Simulation summary

* vacant O site in amorphous In–Ga oxide (In:Ga = 2:1): HISS (remark: a learned potential made the glass; not checked against measurements; some of its traps are shallow in r2SCAN, and may ionise in a larger cell) standard deviation over samples of the +2/0 occupancy level, each charge at its most stable site 0.13 eV
* hydrogen interstitial defect in amorphous In-Ga-Zn oxide of metal composition In:Ga:Zn = 4:2:3: r²SCAN (remark: a learned potential made the glass; not checked against measurements; the RPA puts such levels lower in energy) sample-to-sample standard deviation of the transition level ε(+1/-1) between the lowest-energy sites of the respective charge states, with only the hydride counted at q = -1 0.17 eV
* vacant O site in amorphous In–Zn oxide (In:Zn = 5:1): DD-PBE0 (remark: a learned potential made the glass; not checked against measurements; some of its traps are shallow in r2SCAN, and may ionise in a larger cell) standard deviation over samples of the +2/0 occupancy level, each charge at its most stable site 0.14 eV
* an O vacancy in amorphous In-Ga-Zn oxide (In:Ga:Zn = 10:1:1): HSE06 (relaxed in HSE06) (remark: a learned potential made the glass; not checked against measurements; the RPA puts such levels lower in energy; some of its traps are shallow in r2SCAN, and may ionise in a larger cell) standard deviation over samples of the +2/0 occupancy level, each charge at its most stable site 0.15 eV
* interstitial H in amorphous In-Zn oxide (In:Zn = 1:5): DD-PBE0 (remark: a learned potential made the glass; not checked against measurements; some of its traps are shallow in r2SCAN, and may ionise in a larger cell) standard deviation over samples of the +1/-1 occupancy level, each charge at its most stable site 0.24 eV
* interstitial H in non-crystalline In-Ga oxide of metal ratio In:Ga = 1:2: HISS (remark: a learned potential made the glass; not checked against measurements) sample-to-sample standard deviation of the transition level ε(+1/-1) between the lowest-energy sites of the respective charge states, with only the hydride counted at q = -1 0.10 eV, standard deviation over samples of the +1/-1 occupancy level, each charge at its most stable site 0.14 eV
* hydrogen interstitial defect in amorphous In-Ga-Zn oxide of metal composition In:Ga:Zn = 2:1:1: r²SCAN (remark: a learned potential made the glass; not checked against measurements; the RPA puts such levels lower in energy) sample-to-sample standard deviation of the transition level ε(+1/-1) between the lowest-energy sites of the respective charge states, with only the hydride counted at q = -1 0.11 eV
* vacant O site in amorphous In–Zn oxide (In:Zn = 2:1): HSE (remark: a learned potential made the glass; not checked against measurements; the RPA puts such levels lower in energy; some of its traps are shallow in r2SCAN, and may ionise in a larger cell) standard deviation over samples of the +2/0 occupancy level, each charge at its most stable site 0.15 eV
* interstitial H in amorphous In-Ga-Zn oxide (In:Ga:Zn = 3:1:2): HISS (remark: a learned potential made the glass; not checked against measurements; some of its traps are shallow in r2SCAN, and may ionise in a larger cell) standard deviation over samples of the +1/-1 occupancy level, each charge at its most stable site 0.14 eV
* oxygen vacancy in amorphous InGaZnO<sub>4</sub> (cooling rate 270 K/ps): r²SCAN (remark: a learned potential made the glass; not checked against measurements; the RPA puts such levels lower in energy) standard deviation over samples of the +2/0 occupancy level, each charge at its most stable site 0.19 eV